Calculated properties

Stillinger-Weber (force field) run on ZnCd2SeTe2 (space group P3m1), +1.5% biaxial strain in (0001), no Poisson relaxation finished: lowest optical phonon at the zone centre (negative if imaginary) = 47.26 cm⁻¹
PET-OMat-S (machine-learned potential) run on ZB indium phosphide, (001) biaxial strain, ε = +1% finished: lowest optical phonon at the zone centre (negative if imaginary) = 278.8 cm⁻¹
CHGNet 0.3.0 (machine-learned potential) run on AlBN2 (space group P3m1) finished: lowest optical phonon at the zone centre (negative if imaginary) = 176.1 cm⁻¹
r2SCAN meta-GGA run on wurtzite tin carbide (space group P63mc) finished: lowest optical phonon at the zone centre (negative if imaginary) = 101.9 cm⁻¹
PET-OMat-S (machine-learned potential) run on PbGaTi6 (space group P-6m2) finished: lowest optical phonon at the zone centre (negative if imaginary) = 95.96 cm⁻¹
PET-OMat-S+D3(BJ) (machine-learned potential) run on InGa3Te2Se2 (space group P3m1) finished: lowest optical phonon at the zone centre (negative if imaginary) = 18.12 cm⁻¹
MACE-MPA-0 (machine-learned potential) run on TaW2 (space group Fmmm), -1.2% biaxial strain in the (001) plane finished: lowest optical phonon at the zone centre (negative if imaginary) = 116.5 cm⁻¹
DFT (PBE) run on CaF2-type nickel disilicide finished: lowest optical phonon at the zone centre (negative if imaginary) = 297.7 cm⁻¹
PET-OMat-S (machine-learned potential) run on AgMnAl2 (space group P4/mmm) finished: lowest optical phonon at the zone centre (negative if imaginary) = 75.64 cm⁻¹
DFT (PBEsol) run on K2NiF4-type ZrSr2O4 finished: lowest optical phonon at the zone centre (negative if imaginary) = -47.16 cm⁻¹
PET-OMAD-S+D3(BJ) (machine-learned potential) run on ordered In0.5Ga0.5Te (space group R3m) finished: lowest optical phonon at the zone centre (negative if imaginary) = 37.23 cm⁻¹
DFT (PBE) run on 2H-copper aluminum oxide (space group P63/mmc), (0001) biaxial strain, ε = -3.6% finished: lowest optical phonon at the zone centre (negative if imaginary) = 77.01 cm⁻¹
DFT (PBE) run on CdZn2S3 (space group Imm2) finished: lowest optical phonon at the zone centre (negative if imaginary) = 64.38 cm⁻¹, mean electronic relative permittivity = 6.050, long-wavelength refractive index (mean over directions) = 2.460
DFT (PBEsol) run on rhodium dioxide (RhO2), two-dimensional crystal, strained -1% along both in-plane axes finished: lowest optical phonon at the zone centre (negative if imaginary) = 469.7 cm⁻¹
PET-OMat-S (machine-learned potential) run on HfZr2NbO8 (space group Pmm2) finished: lowest optical phonon at the zone centre (negative if imaginary) = 27.69 cm⁻¹
PET-OMAD-S (machine-learned potential) run on GaZn (space group P-6m2), on the lattice of CdZn (remark: doubtful: it relaxed to a cell whose proportions differ from the given one's by over 8%) finished: lowest optical phonon at the zone centre (negative if imaginary) = -32.69 cm⁻¹
PBE+D3(BJ) run on TiSTe (space group P63mc) finished: lowest optical phonon at the zone centre (negative if imaginary) = 21.05 cm⁻¹
Tersoff (force field) run on ordered Si0.5Ge0.5 (space group R3m), (0001) biaxial strain, ε = -0.5% finished: lowest optical phonon at the zone centre (negative if imaginary) = 170.6 cm⁻¹
PET-OMat-S (machine-learned potential) run on SnMnCu2 (space group Ama2) (remark: not the ground state) finished: lowest optical phonon at the zone centre (negative if imaginary) = 63.53 cm⁻¹
PBE+SOC run on CuAu-ordered GaP0.5As0.5 (space group P-4m2) finished: lowest optical phonon at the zone centre (negative if imaginary) = 88.23 cm⁻¹
DFT (PBEsol) run on Bi2S3, sheet, -2% biaxial strain in its plane finished: lowest optical phonon at the zone centre (negative if imaginary) = 36.59 cm⁻¹
MACE-MPA-0 (machine-learned potential) run on NbSiCSn (space group P3m1) finished: lowest optical phonon at the zone centre (negative if imaginary) = -47.59 cm⁻¹
PET-MAD-S 1.6 (machine-learned potential) run on AlSnCu (space group Fmmm) finished: lowest optical phonon at the zone centre (negative if imaginary) = 76.59 cm⁻¹
PET-MAD-S 1.6 (machine-learned potential) run on Sc2PBr (space group P4/mmm), 12 GPa finished: lowest optical phonon at the zone centre (negative if imaginary) = 103.7 cm⁻¹
PET-MAD-S 1.6 (machine-learned potential) run on WTaS4, two-dimensional crystal, strained +4.5% along both in-plane axes finished: lowest optical phonon at the zone centre (negative if imaginary) = 107.7 cm⁻¹
GFN1-xTB (tight binding) run on ordered W0.5Mo0.5Se2 (space group P-6m2), (0001) biaxial strain, ε = -0.8% (remark: doubtful: it relaxed to a cell whose proportions differ from the given one's by over 8%) finished: lowest optical phonon at the zone centre (negative if imaginary) = 21.45 cm⁻¹
r2SCAN meta-GGA run on Cu3Au-type Ir3Pa, (001) biaxial strain, ε = -2.4% finished: lowest optical phonon at the zone centre (negative if imaginary) = 125.8 cm⁻¹
PET-OMat-S (machine-learned potential) run on Mn4H5 (space group P-42m) finished: lowest optical phonon at the zone centre (negative if imaginary) = 120.1 cm⁻¹
PET-OMat-S (machine-learned potential) run on Al5Co3Rh2 (space group P-6m2) finished: lowest optical phonon at the zone centre (negative if imaginary) = 31.38 cm⁻¹
EAM (force field) run on PtCuAl3 (space group P3m1), +2% biaxial strain in the (0001) plane finished: lowest optical phonon at the zone centre (negative if imaginary) = 53.23 cm⁻¹
DFT (PBEsol) run on GaAl2BAs4 (space group Pmm2) finished: lowest optical phonon at the zone centre (negative if imaginary) = 68.85 cm⁻¹
DFT (PBEsol) run on BiSbSe3, sheet finished: lowest optical phonon at the zone centre (negative if imaginary) = 46.24 cm⁻¹